DFT results

non-crystalline In–Ga–Zn oxide with [In]:[Ga]:[Zn] = 5:1:3, Ga atom (bonded to 4 O; 3.53 Å from the defect) at an O vacancy (charge 0; the missing O was bonded to 2 In, 1 Ga and 1 Zn; nearest metals Ga at 1.7 Å, Zn at 1.7 Å, In at 2.5 Å, In at 3.0 Å and Ga at 3.5 Å) by DFT (r2SCAN) (remark: not checked against measurements; a learned potential made the glass; with the core hole its sign may differ) => initial-state Ga 1s binding-energy shift (relative to its element's mean in the defect-free film) -0.04 eV, initial-state Ga 1s binding-energy shift (relative to the same atom without the defect) -0.04 eV
o-hafnium oxide in Pca21, #29, oxygen monovacancy (VO), charge +1, spin 1/2, on the O site with 3 Hf at a mean 2.10 Å, about C1 symmetry, nucleus: Hf with 6 O at 2.01 to 2.22 Å, 3.95 Å from the atom with the most spin by PBEsol on HSE06 geometries (remark: hardly checked against measurements for such a metal; the electron may be partly the host's own; the orbital term is left out, and may be large; the isotropic part lacks core polarization) => isotropic ¹⁷⁷Hf hyperfine coupling a 60.2 MHz, axial ¹⁷⁷Hf hyperfine coupling b (A∥ = a + 2b) 7.70 MHz
Al(dmap) adsorbed on Al-terminated θ-CuAl2(001) precovered with 2.7 dmap per nm², 1.83 nm² cell, dmap: 1-dimethylamino-2-propoxide by rev-vdW-DF2 (remark: the surface itself rearranges; the search may have missed a lower arrangement of the layer) => longest C-C bond length within the adsorbate 1.53 Å, Al-O bond length within the adsorbate 1.77 Å, C-O bond length within the adsorbate 1.41 Å, Al-N bond length within the adsorbate 2.30 Å, longest C-N bond length within the adsorbate 1.48 Å
second transition state in the aqueous cleavage of the Si-N bond of Si(NH2)2-NH in the ring Si(NH2)2NH(SiH2NH) (a cluster model of silicon nitride) by F⁻, 3 further explicit waters, etchant at 1 mol/L, associative path; at this point: H transfer by B3LYP-D4/C-PCM => Si-N distance (bond to the leaving group) 2.012 Å, magnitude of the imaginary frequency 1034 cm-1